{"compound": "pseudomorphic Ge on Si(001)", "system": "Si atom (bonded to 1 H at 1.65 Å, 2 Si at 2.33 Å and 2 Ge at 2.37 to 2.57 Å; bonded to the added H; 1.0 Å into the Si from the interface) at interstitial H (charge -1; 1.9 Å into the Si from the interface) in a stack", "method": "r²SCAN ΔSCF on HSE06 geometries", "remark": "atoms' shifts narrowly missed their lab check; one small model of the interface; the frozen core made Si's shifts 12% too large in test molecules", "core-level Si 2p binding-energy shift (relative to the mean line inside the Si without the defect) [eV]": -0.39}
{"compound": "single Au adatom at a close-packed step of Rh(100)", "method": "RPBE", "remark": "the same calculation in r2SCAN+rVV10 missed its lab check on metal adatoms", "adsorption energy at the step's foot, from the free atom (negative if bound) [eV]": -2.956}
{"compound": "the gas-phase protolysis TiCl4 + CH3SH → Ti(CH3S)Cl3 + HCl", "method": "transition-state theory with Eckart tunneling on ωB97M-V//ωB97X-D3(BJ)", "remark": "this method missed its lab check on rates", "log10 of the reaction probability per collision (100 °C, high-pressure limit)": -15.6, "log10 of the reaction probability per collision (200 °C, high-pressure limit)": -13.3, "log10 of the reaction probability per collision (300 °C, high-pressure limit)": -11.7, "log10 of the reaction probability per collision (400 °C, high-pressure limit)": -10.6}
{"compound": "magnesium oxide", "system": "substitutional cobalt on the magnesium site (CoMg), charge +2, spin 1/2, about D3d symmetry, nucleus: O with 6 Mg at 2.09 to 2.12 Å, 3.62 Å from the atom with the most spin, mean of 6 alike", "method": "PBEsol on HSE06 geometries", "remark": "a mean over unlike nuclei or directions; another electronic state than HSE06's", "isotropic ¹⁷O hyperfine coupling a [MHz]": -0.86, "axial ¹⁷O hyperfine coupling b (A∥ = a + 2b) [MHz]": -1.19, "quadrupole coupling eQVzz/h of ¹⁷O [MHz]": -0.13, "net spin on the atom (in its Voronoi cell) [electrons]": 0.008}
{"compound": "indium phosphide", "system": "boron–hydrogen complex (B_In–Hᵢ), charge 0, spin 1/2, about C3v symmetry, nucleus: P with 4 In at 2.55 to 2.56 Å, 4.02 Å from the atom with the most spin, mean of 3 alike", "method": "DD-PBE0 on HSE06 geometries", "remark": "this charge is never the stable one; the isotropic part lacks core polarization", "isotropic ³¹P hyperfine coupling a [MHz]": 35.0, "axial ³¹P hyperfine coupling b (A∥ = a + 2b) [MHz]": 8.29}
{"compound": "aqueous [VO(H3SiO4)(H2O)4]⁺", "system": "distorted octahedral, doublet, ligand bound by 1 O, protonated at O ×3; ligand, in any protonation state: silicate", "method": "B3LYP-D4/C-PCM with no outer waters", "O-H bond length of the most positive H [Å]": 0.972, "zero-point energy [kJ/mol]": 397.7, "coordination number of V": 6}
{"compound": "individual Ag atom on the (100) surface of Ta", "method": "RPBE", "remark": "the same calculation in r2SCAN+rVV10 missed its lab check on metal adatoms", "adsorption energy from the free atom (negative if bound) [eV]": -2.439}
{"compound": "NiSi₂(111) (Si-terminated)/3C-SiC(111) (Si-terminated) CSL interface with Cl in place of Ni", "system": "one solute atom per 1.13 nm², with SiC strained 2.9% and 2.9% to fit a 9:13 surface-cell match at 13.9° rotation", "method": "RPBE", "remark": "not checked against measurements; an idealized interface, with no sites tried inside the SiC; the solute relaxes over 1 Å off that site", "segregation energy from a substitutional site in bulk NiSi2 (negative if bound) (most stable site) [eV]": -2.49}
{"compound": "α-cristobalite SiO₂ (101) with silanol number α_OH = 4.9 nm⁻² (single silanols)", "system": "N atom (in C8H19HfN2O2; bonded to 2 C and Hf; one of 2 alike) of the adsorbed product of the step O-Hf(NEtMe)3* + AcOH → O-Hf(NEtMe)2(OAc)* + HNEtMe (earlier: Hf(NEtMe)4 binds at O-H and loses NEtMe as HNEtMe), 0.61 nm⁻² coverage", "method": "r²SCAN ΔSCF on r²SCAN+rVV10 geometries", "remark": "its lab check passed, but had no case like this; the product may have lower forms", "core-level N 1s binding energy (from the vacuum level of the adsorbate-free surface, calibrated to one measured line) [eV]": 402.69}
{"compound": "I-doped CdTe (F-43m, 4.5×10²⁰ cm⁻³, 3.12% of Te sites substituted)", "system": "neutral dopant repeated periodically, cell clamped at the dopant-free r2SCAN+rVV10 lattice, SO coupling ignored", "method": "HSE06 on r²SCAN geometries", "remark": "not checked against measurements", "shift of the valence band edge on doping (aligned at the host's cores) [eV]": -0.060, "spectral weight kept by the valence band edge [%]": 98, "share of the valence band edge on I [%]": 0.8, "shift of the conduction band edge on doping (aligned at the host's cores) [eV]": -0.090, "spectral weight kept by the conduction band edge [%]": 100, "share of the conduction band edge on I [%]": 1.0}
{"compound": "tungsten", "space_group": "Im3̄m, #229", "system": "periodically ordered alloy containing 1 Ni_W per 16 W lattice sites, uncharged W₁₅Ni ordered cell, symmetry Pm-3m, pulled along [100] under uniaxial stress", "method": "r2SCAN", "volume change (at 1% tensile strain) [%]": 0.4, "volume change (at 2.5% tensile strain) [%]": 1.0, "volume change (at 5% tensile strain) [%]": 2.0, "volume change (at 7.5% tensile strain) [%]": 2.8, "volume change (at 10% tensile strain) [%]": 3.5, "volume change (at 12.5% tensile strain) [%]": 3.9}
{"compound": "vitreous WO₃", "system": "reaction W-O + H2O → W-OH + H-O of one molecule with one W-O bond, at one 1.69 Å bond picked as typical, with the attacked W bonded to 5 O, and the leaving O to 1 W, at the transition state", "method": "r²SCAN+rVV10", "remark": "a learned potential made the glass; its cells are open ones, with large voids; the attacked bond doesn't fully break", "Bader charge of the attacked W [e]": 3.07, "Bader charge of the leaving O [e]": -0.97, "Bader charge of the molecule's O [e]": -1.26, "Bader charge of the transferred H [e]": 0.64}
{"compound": "a-InGaZnO (In:Ga:Zn = 1:2:1)", "system": "O atom (bonded to 2 In and 2 Zn; 2.79 Å from the defect) at an O vacancy holding one H (charge +1; as H on metal; the missing O was bonded to 1 In and 2 Ga; nearest metals Ga at 1.8 Å, In at 2.3 Å, Zn at 2.8 Å, Zn at 2.8 Å and Zn at 3.1 Å)", "method": "r2SCAN", "remark": "such values missed their lab check; a learned potential made the glass; the sign means little, as η is near 1", "quadrupole coupling C_Q of ¹⁷O [MHz]": -1.97, "field-gradient asymmetry η": 0.95}
{"compound": "luzonite Ga₃AlAs₄", "system": "argon at an interstitial site (Arᵢ), alloy with an ordered atomic arrangement", "method": "HSE06", "distance from the Ar atom to its nearest neighbour, Al (charge 0) [Å]": 2.55}
{"compound": "AlInS₃ monolayer, α-In₂Se₃ structure, sulfur-aluminum-sulfur-indium-sulfur from the bottom", "system": "the polar form is the one with its fourfold metal below, in a form with sixfold metals and the middle anion off-centre, on the polar form's lattice", "method": "PBEsol", "remark": "not checked against measurements", "energy relative to the polar form [meV per 5-atom cell]": 79.97}
{"compound": "a-InGaZnO (In:Ga:Zn = 1:4:1)", "system": "O atom (bonded to 1 In and 2 Ga; 2.83 Å from the defect) (the higher in shift of 2 such) at interstitial H (charge -1; as H on metal; nearest metals Ga at 1.6 Å, Zn at 2.7 Å, Ga at 3.1 Å, Ga at 3.2 Å and Zn at 3.3 Å)", "method": "r2SCAN", "remark": "not checked against measurements; a learned potential made the glass; usually not the lowest form at this charge; without the cell's charged background, about 0.2 eV higher per unit of positive charge; with the core hole its sign may differ", "initial-state O 1s binding-energy shift (relative to its element's mean in the defect-free film) [eV]": -0.04, "initial-state O 1s binding-energy shift (relative to the same atom without the defect) [eV]": -0.34}
{"compound": "AlN(101̄0) slab with a single H adsorbed on every top-layer N and a single NH₂ on every top-layer Al", "system": "band of the antisymmetric N-H stretch of weakly hydrogen-bonded NH2 bonded to Hf (one mode per cell) at the reacting site before the step N-H* + N-Hf(NH2)3* → (N)2Hf(NH2)2* + NH3 (earlier: HfCl4 binds at N-H and loses Cl as HCl, then NH3 replaces the grafted group's Cl with NH2, releasing HCl (three times)), slab model with a cell area of 0.9 nm²", "method": "r²SCAN+rVV10", "harmonic wavenumber [cm-1]": 3537, "harmonic wavenumber with D in place of H [cm-1]": 2603}
{"compound": "β-silicon nitride", "system": "hafnium–oxygen complex (Hf_Si–Oᵢ), charge -1, spin 1/2, about C1 symmetry, nucleus: Hf with 4 N at 1.99 to 2.08 Å and 1 O at 2.04 Å, part of the defect, 2.04 Å from the atom with the most spin", "method": "r²SCAN on HSE06 geometries", "remark": "this charge is never the stable one", "net spin on the atom (in its Voronoi cell) [electrons]": -0.011}
{"compound": "wurtzite beryllium oxide", "space_group": "P6₃mc, #186", "system": "diffusion of interstitial lithium, path: the lowest for long-range travel within one plane, charge +1", "method": "PBEsol", "remark": "not checked against measurements", "migration barrier [eV]": 1.34, "migration volume (positive if pressure raises the barrier) [Å³]": 3.8, "slope of the migration barrier with tensile biaxial strain in the (001) plane [meV/%]": 47, "slope of the migration barrier with tensile strain under uniaxial stress along [100] [meV/%]": 17}
{"compound": "near-interface V_Si in the HfO₂/SiO₂/Si(110) gate stack", "system": "4.4 Å into the Si from interface 4, the lower (110) face of Si against SiO2, at a site bonded to 4 Si", "method": "HISS", "remark": "one site in one model; one charge is only metastable; the same calculation in HSE06 missed its lab check", "transition level above valence band of Si (+2/+1) [eV]": -0.33, "transition level above valence band of Si (-1/-2) [eV]": 1.50}
{"compound": "SiO₂/Si(111) stack", "system": "Si dangling bond (backed by two O and one Si) (charge 0; spin moment 1 μB; 1.4 Å into the amorphous SiO2 from the interface; nearest its centre are Si at 0.0 Å, O at 1.6 Å and O at 1.7 Å) in a stack", "method": "PBEsol on HSE06 geometries", "remark": "atoms' shifts narrowly missed their lab check; one small model of the interface", "initial-state O 1s binding-energy shift caused by the defect (one atom 3.3 Å from the defect's centre) [eV]": 0.06, "initial-state O 1s binding-energy shift caused by the defect (one atom 3.6 Å from the defect's centre) [eV]": 0.03, "initial-state O 1s binding-energy shift caused by the defect (one atom 3.7 Å from the defect's centre) [eV]": 0.03, "initial-state Si 2p binding-energy shift caused by the defect (one atom 3.7 Å from the defect's centre) [eV]": 0.02, "initial-state Si 2p binding-energy shift caused by the defect (one atom 3.8 Å from the defect's centre) [eV]": 0.01, "initial-state O 1s binding-energy shift caused by the defect (mean over 3 atoms 3.9 Å from the defect's centre) [eV]": 0.02}
{"compound": "O migration (outward) at Al₃Ti(110) (Al termination)", "system": "10.0 O/nm² adlayer (7 per cell), initial state: weakest-bound atom at its most stable site up to 2.15 Å deep, final state: at its most stable surface site, others adsorbed throughout", "method": "rev-vdW-DF2", "remark": "not checked against measurements; the layer reconstructs the surface, and other reconstructions may be lower; metastable, as a structure with another adatom moved lies lower; the highest saddle may be that of a move along the surface; rough, as the saddle is mainly a motion of other atoms", "zero-point correction to the barrier [eV]": -0.01, "rate prefactor (300 °C) [s⁻¹]": 5e+12}
{"compound": "sublimation 1/2 Zr2(C12H22N2Si2)2(NMe2)4(s) → ZrC16H34N4Si2(g)", "system": "C2/c phase, molecular solid, 2 formula units in each primitive cell", "method": "r²SCAN+rVV10//rev-vdW-DF2", "remark": "the same calculation in rev-vdW-DF2 missed its lab check on differences between like compounds", "static sublimation energy (no vibrations) [kJ/mol]": 182.0, "sublimation enthalpy at 298 K (estimated as the static energy minus 2RT) [kJ/mol]": 177.0}
{"compound": "gas-phase abstraction by H from Al(CH₃CH(CH₃)O)(CH₃)₂, giving Al(CH₃C(CH₃)O)(CH₃)₂ + H₂", "method": "transition-state theory with Eckart tunneling on PW6B95-D3(BJ)//ωB97X-D3(BJ)", "log10 of the rate constant in cm³ molecule⁻¹ s⁻¹ (100 °C, high-pressure limit)": -12.7, "log10 of the rate constant in cm³ molecule⁻¹ s⁻¹ (200 °C, high-pressure limit)": -12.4, "log10 of the rate constant in cm³ molecule⁻¹ s⁻¹ (300 °C, high-pressure limit)": -12.2, "log10 of the rate constant in cm³ molecule⁻¹ s⁻¹ (400 °C, high-pressure limit)": -12.0}